1. Si₃N₄/Al₀.₂₅Ga₀.₇₅N stack with interfaces on the polar Al₀.₂₅Ga₀.₇₅N faces, N atom (bonded to 2 Al at 1.84 to 1.96 Å and 2 Ga at 1.90 to 1.91 Å; 4.6 Å from the defect's centre; 1.3 Å into the Al0.25Ga0.75N from the interface at the N face (000-1) of Al0.25Ga0.75N) at an N vacancy (charge +2; spin moment 1 μB; 5.8 Å into the Al0.25Ga0.75N from the interface at the N face (000-1) of Al0.25Ga0.75N) in a stack: HSE06 ΔSCF (remark: atoms' shifts narrowly missed their lab check; one small model of the interface; the mean of any spin-split line) XPS binding-energy shift of N 1s from the same atom's defect-free value 1.56 eV
2. MIM structure with a monoclinic HfO₂(010) dielectric, TiN(001) electrodes and 7.5 × 10¹⁴ cm⁻² of excess O, N atom (bonded to 1 N at 1.40 Å and 3 Ti at 2.00 to 2.08 Å; bonded to the added N; in the electrode's outer plane) at interstitial N (in the electrode's outer plane) in a stack: PBEsol ΔSCF on r2SCAN geometries (remark: atoms' shifts narrowly missed their lab check; one small model of the interface; includes a wider rearrangement of the stack) XPS binding-energy shift of N 1s from the same atom's defect-free value 1.10 eV, initial-state N 1s binding energy shift relative to the same atom in the defect-free structure 0.74 eV, N 1s chemical shift due to final-state effects, relative to the same atom in the defect-free system 0.36 eV
3. β-Si₃N₄(0001) slab terminated by 6.0 NH₂ and 6.0 NH per square nanometer of surface, N atom (in C4H13N2Si; bonded to H, C and Si; donating an H bond to N) of the adsorbed product of the step N-SiH2(NHtBu)* + NH2 → N-SiH(NH2)(NHtBu)* + H (earlier: SiH2(NHtBu)2 binds at N-H and loses NHtBu as tBuNH2), coverage 0.67 per nm²: HSE06 ΔSCF on r2SCAN+rVV10 geometries (remark: not checked against measurements; the product may have lower forms) core-level N 1s binding-energy shift (relative to N bonded to H, C and Si in gaseous SiH2(NHtBu)2) -1.57 eV
4. a-InGaZnO₄ (6.9 OH/nm²), N atom (bonded to H, C and Si) of intact adsorbed SiH2(NHtBu)2, coverage 0.43 per nm²: r2SCAN ΔSCF on r2SCAN+rVV10 geometries (remark: not checked against measurements; one small patch, and a learned potential made the glass; the surface is metastable, as it has a lower form; a bond of the surface opens) core-level N 1s binding-energy shift (relative to N bonded to H, C and Si in gaseous SiH2(NHtBu)2) -1.12 eV, initial-state part of the N 1s shift (relative to N bonded to H, C and Si in gaseous SiH2(NHtBu)2) -0.17 eV, final-state (screening) part of the N 1s shift (relative to N bonded to H, C and Si in gaseous SiH2(NHtBu)2) -0.95 eV